First-principles data

barium zirconium titanium oxide (Ba2ZrTiO6) (Pmm2), pressure: 6 GPa by DFT (PBE) → calculated smallest direct gap 2.722 eV
GaAlAsSb (R3m), ε_biax = -1.5% in the (0001) plane by HSE06@PBE → calculated smallest direct gap 1.113 eV
VWCN (P3m1) by SevenNet-l3i5 (machine-learned potential) (remark: without LO-TO splitting) → highest zone-center phonon 748 cm-1
CaSnZnO3 (P4mm), at 1 GPa by rev-vdW-DF2 → lattice constant a 3.931 Å, lattice constant c 11.77 Å, density 4.971 g/cm³, mean distance to the nearest neighbour 2.129 Å, shortest distance from Ca to its first shell of neighbours 2.265 Å, longest distance from Ca to its first shell of neighbours 2.268 Å
tantalum tungsten molybdenum sulfide (Ta2WMoS8) (Pmm2), ε_biax = -3% in the (010) plane by DFT-LDA → density of states within about 0.4 eV of the Fermi level 0.435 states/eV per atom
Al5P4As (Imm2) by DFT (PBEsol) → lattice constant a 3.900 Å, lattice constant b 19.49 Å, lattice constant c 5.507 Å, density 2.648 g/cm³, mean distance to the nearest neighbour 2.376 Å, shortest distance from As to its first shell of neighbours 2.433 Å
cobalt mercury carbide (Co7Hg5C3) (Pmma) by DFT (PBE) → magnetic moment 0.2 μB/atom
BaYbPI (R3m) by MACE-MPA-0+D3(BJ) (machine-learned potential) → volume 33 Å³/atom